## monoclinic Ag2In5 in C2/m, No. 12
GGA-PBEsol results
mean atomic volume: 22.2 Å^3/atom

## rhombohedral CdHfO3 in R3c, No. 161, neutral Cd-site vacancy, 70-atom simulation cell, with respect to the elemental phases
r²SCAN results
remark: doubtful: it includes the strain energy of another functional's geometry
defect formation enthalpy ΔHf: 5.80 eV

## beta-Ga2O3 in C2/m, (100) surface, 17.9 Å film
r²SCAN results
remark: doubtful: it includes the strain energy of another functional's geometry
surface energy γ: 0.71 J m-2

## TaNbO5 in P2/m, As substituting for O (site 5 of 6), 5% As
GGA-PBE results
largest on-site spin moment: 0.307 μB

## rhombohedral MgSiN2(11-20) in R-3m, No. 166, 5.7 Å thick layer
DFT-LDA results
valence band maximum below the vacuum level: 4.97 eV

## hexagonal YSc in P-6m2, No. 187, ε_biaxial = -2.4%, strain plane (0001)
GGA-PBEsol results
N(E) within ~0.4 eV of EF: 1.698 states/eV per atom

## orthorhombic Ta2Mo in Fmmm, No. 69
GGA-PBE results
bulk modulus B: 212 GPa

## orthorhombic WTi3O8 in Cmmm, No. 65, neutral O-site vacancy (site 2 of 3), 24-atom simulation cell, with respect to the elemental phases
DFT-LDA results
remark: doubtful: it includes the strain energy of another functional's geometry
defect formation enthalpy ΔHf: 5.85 eV

## Hf2SiAs3 in P-4m2, Pb substituting for As (8-fold site), 1 in 12
revTPSS results
N(E) within ~0.4 eV of EF: 0.304 states/eV per atom

## tetragonal ordered Hf0.25Ti0.75O2 in I-42m, No. 121
PBE+U results
mean atomic volume: 10.6 Å^3/atom

## orthorhombic MoB4(110) in Immm, No. 71, 10.1 Å thick layer
GGA-PBEsol results
work function Φ: 5.13 eV

## monoclinic CuGaSSe(010) in Cc, No. 9, 7.7 Å thick layer
GGA-PBEsol results
valence band maximum below the vacuum level: 5.29 eV

## hexagonal La2O3 in P-3m1, No. 164, N incorporated on the O sublattice (4-fold site), 1-in-18 replacement
HSE results
calculated largest energy gap near the Fermi level: 3.694 eV
calculated E_LUMO − E_HOMO: 0.000 eV
total spin moment ms of the cell: 1 μB
largest on-site spin moment: 0.730 μB
lab value: undoped La2O3 (P-3m1): band gap 6.0 eV (approximate)

## 2H-SnS2 in P-3m1, No. 164, 2D form, 2L
PET-OMAD-S+D3(BJ) (machine-learned potential) results
cleavage energy: 0.52 J m-2

## tetragonal MoGeSi(110) in I4mm, No. 107, 4.6 Å thick layer
WC results
N(E) within ~0.2 eV of EF: 0.754 states/eV per atom

## 2H-WTe2, 2D form, 2L
r²SCAN+rVV10 results
CBM depth below vacuum: 3.77 eV